Calculated properties

Compound	System	Method	Remark	Result
non-crystalline In–Ga–Zn oxide with [In]:[Ga]:[Zn] = 4:1:1	Ga atom (bonded to 5 O at 1.83 to 2.13 Å), defect-free quenched configuration #2	r2SCAN with semicore states	such values missed their lab check; a learned potential made the glass	⁷¹Ga C_Q -27.1 MHz
non-crystalline In–Ga–Zn oxide with [In]:[Ga]:[Zn] = 2:1:2	Ga atom (with a share of the trapped electrons; neighbours O at 1.86, 1.93 and 1.96 Å; nearest metal In at 2.70 Å; 1.8 Å from the defect) at an O vacancy (charge 0; the missing O was bonded to 3 In and 1 Ga; nearest metals Ga at 1.8 Å, In at 2.0 Å, In at 2.4 Å, In at 2.5 Å and Ga at 3.5 Å)	HSE06 on r2SCAN geometries	such values missed their lab check; a learned potential made the glass	⁷¹Ga C_Q -14.6 MHz; electric field gradient asymmetry parameter 0.33